First-principles data

monoclinic HfTaSe$_2$Te$_2$ (Cm), freestanding sheet, layer count 2; HSE06+D3(BJ); density of states within about 0.2 eV of the Fermi level 0.375 states/eV per atom
cubic YbSn$_3$(1 1 1) surface (Pm$\bar{3}$m), 10.7 Å thick layer; PBEsol; density of states within about 0.2 eV of the Fermi level 0.412 states/eV per atom
rhombohedral MgZr$_3$(10$\bar{1}$0) surface (R$\bar{3}$m), 9.1 Å thick layer; PBEsol; density of states within about 0.2 eV of the Fermi level 1.215 states/eV per atom
rhombohedral TaMo$_6$(11$\bar{2}$0) surface (R$\bar{3}$), 11.8 Å thick layer; PBEsol; density of states within about 0.2 eV of the Fermi level 0.811 states/eV per atom
orthorhombic SrAu$_2$AgGe(0 1 0) surface (Imm2), 9.0 Å thick layer; r2SCAN; density of states within about 0.2 eV of the Fermi level 0.390 states/eV per atom
monoclinic IrNi$_5$(0 1 0) surface (Cm), 3.8 Å thick layer; PBEsol; density of states within about 0.2 eV of the Fermi level 1.703 states/eV per atom; spin polarisation near the Fermi level -53.48 %; largest spin moment on one atom 0.855 μB
WGe2 (I4/mmm), (101) surface, 12.3 Å film; TASK; density of states within about 0.2 eV of the Fermi level 0.360 states/eV per atom
Zn2InSb2 (P-3m1), (11-20) surface, 8.6 Å film; HSE06; density of states within about 0.2 eV of the Fermi level 0.282 states/eV per atom
tetragonal Ru$_2$AuAl$_3$(1 1 0) surface (P4/mmm), 10.9 Å thick layer; r2SCAN; density of states within about 0.2 eV of the Fermi level 0.282 states/eV per atom
tetragonal Nb$_4$CrSi$_3$(1 0 1) surface (I4/mcm), 10.9 Å thick layer; HISS; density of states within about 0.2 eV of the Fermi level 0.321 states/eV per atom
orthorhombic Pd$_2$Al(1 0 0) surface (Pnma), 10.8 Å thick layer; r2SCAN; density of states within about 0.2 eV of the Fermi level 0.386 states/eV per atom
UCu2As2 (P-3m1); HSE12s; density of states within about 0.2 eV of the Fermi level 0.056 states/eV per atom; spin polarisation near the Fermi level 94.69 %; largest spin moment on one atom 1.896 μB
tetragonal Rh$_4$CoGa$_5$(1 1 0) surface (P4/mmm), 6.3 Å thick layer; PBEsol; density of states within about 0.2 eV of the Fermi level 0.554 states/eV per atom; spin polarisation near the Fermi level -9.36 %
La2CoSi (R3m), (11-20) surface, 10.1 Å film; LDA; density of states within about 0.2 eV of the Fermi level 0.912 states/eV per atom
tetragonal NbPt$_3$Al$_2$ (P4/mmm); r2SCAN; density of states within about 0.2 eV of the Fermi level 0.470 states/eV per atom
cubic MgZrZn$_2$(1 1 0) surface (Fm$\bar{3}$m), 20.7 Å thick layer; GAM; density of states within about 0.2 eV of the Fermi level 0.429 states/eV per atom
rhombohedral ZrTiAs$_2$(11$\bar{2}$0) surface (R3m), 5.5 Å thick layer; r2SCAN; density of states within about 0.2 eV of the Fermi level 0.581 states/eV per atom
tetragonal BaAgSn(1 0 0) surface (P4/nmm), 7.3 Å thick layer; r2SCAN (remark: doubtful); density of states within about 0.2 eV of the Fermi level 0.839 states/eV per atom
LuNi (Pnma); SOGGA; density of states within about 0.2 eV of the Fermi level 0.637 states/eV per atom
tetragonal FePt$_4$Ni$_4$ (I4/mmm); mBEEF; density of states within about 0.2 eV of the Fermi level 0.600 states/eV per atom; spin polarisation near the Fermi level -45.36 %; largest spin moment on one atom 3.336 μB
Y2NiZn, (110) film, about 10 Å thick, with Cu for the outermost Y; vdW-DF-cx; density of states within about 0.2 eV of the Fermi level 0.536 states/eV per atom
MnCuGa, (11$\bar{2}$0) thin film, film thickness ~8 Å; PBEsol; density of states within about 0.2 eV of the Fermi level 0.709 states/eV per atom; spin polarisation near the Fermi level -45.77 %; largest spin moment on one atom 3.350 μB
Pd (R-3m), (0001) surface, 4.5 Å film; WC; density of states within about 0.2 eV of the Fermi level 2.344 states/eV per atom
hexagonal PtTe$_2$ (P6$_3$mc), freestanding sheet, layer count 4; LDA; density of states within about 0.2 eV of the Fermi level 0.335 states/eV per atom
tetragonal CaY$_2$O$_2$(1 0 0) surface (I4/mmm), 3.9 Å thick layer; r2SCAN+D3(BJ) (remark: doubtful); density of states within about 0.2 eV of the Fermi level 0.858 states/eV per atom
tetragonal Hf$_3$Se(1 1 0) surface (I$\bar{4}$), 15.3 Å thick layer; r2SCAN; density of states within about 0.2 eV of the Fermi level 0.745 states/eV per atom
EuPd$_3$, (111) thin film, ~7 Å thick, outermost Eu replaced by Y; r2SCAN; density of states within about 0.2 eV of the Fermi level 0.535 states/eV per atom; spin polarisation near the Fermi level 35.13 %; largest spin moment on one atom 6.477 μB
rhombohedral Ba$_2$AgSi(11$\bar{2}$0) surface (R3m), 6.8 Å thick layer; PBEsol; density of states within about 0.2 eV of the Fermi level 0.567 states/eV per atom
PdNi2B (Cmcm), (001) surface, 6.6 Å film; EV93; density of states within about 0.2 eV of the Fermi level 0.677 states/eV per atom
ZrPd$_2$In, (110) thin film, film thickness ~9 Å; v2-sregTM; density of states within about 0.2 eV of the Fermi level 0.695 states/eV per atom
Ca2IrPdZn (Imm2); r2SCAN; density of states within about 0.2 eV of the Fermi level 0.346 states/eV per atom
Ta$_5$Mo$_2$, (0001) thin film, film thickness ~13 Å, {111}-oriented with respect to the parent cubic axes, W in place of the outermost Ta; LDA; density of states within about 0.2 eV of the Fermi level 0.928 states/eV per atom